First-principles data

[BEEF-vdW] FrPdH in Cmcm: shear modulus (Hill average) = 5.17 GPa, Young's modulus (Hill average) = 13.84 GPa, Poisson's ratio (Hill average) = 0.339, longitudinal speed of sound in a polycrystal = 1.867 km/s, transverse speed of sound in a polycrystal = 0.920 km/s
[hybrid DFT (HSE06)] Y₃PdHg₂ in P-3m1: bulk modulus = 77 GPa
[rVV10] ZnGa₂SnO₆ in P-3m1: shear modulus (Hill average) = 46.70 GPa, Young's modulus (Hill average) = 119.0 GPa, elastic constant C11 = 246.9 GPa, elastic constant C12 = 101.8 GPa, elastic constant C13 = 58.59 GPa, elastic constant C44 = 38.13 GPa
[DFT-PBEsol] ordered MoS₀.₅Se₀.₅Te in P3m1 (remark: doubtful: it includes the strain energy of another functional's geometry): formation energy = -0.46 eV per atom
[HISS] Nb₂V₃Al in R-3m: theoretical band gap = 0.00 eV
[rev-vdW-DF2] Sn₃Pb₃C₄Ge₂ in Cm (remark: doubtful: it includes the strain energy of another functional's geometry): formation energy = 0.91 eV per atom
[DFT (r2SCAN)] PdNiSb in F-43m, at the lattice parameters of AuNiSb: mean distance to the nearest neighbour = 2.612 Å, mean distance from the Pd site to its 4 nearest neighbours = 2.612 Å
[hybrid DFT (HSE06)] CoV in Pm-3m (remark: without LO-TO splitting): highest zone-center phonon = 262 cm⁻¹